DFT results

Formula; Space group; Method; Bulk modulus [GPa]; experimental value
Al₄P₂AsSb; Cm; DFT (PBE); 68; -
scandia (Sc₂O₃); R-3c; rigid-ion Morse (force field); 208; Sc2O3 (Ia-3): bulk modulus 154 GPa
SnPb₂SiGe₄; I-4; PET-OMAD-S (machine-learned potential); 50; -
KNaSe; F-43m; DFT (PBEsol); 21; -
WSiC₂; R3m; PET-OMat-S (machine-learned potential); 218; -
FeAs4; C2/c; PET-OMat-S (machine-learned potential); 95; -
ScInAlN₃; P3m1; SevenNet-0+D3(BJ) (machine-learned potential); 189; -
PbSnI₄; R-3m; DFT-LDA; 17; -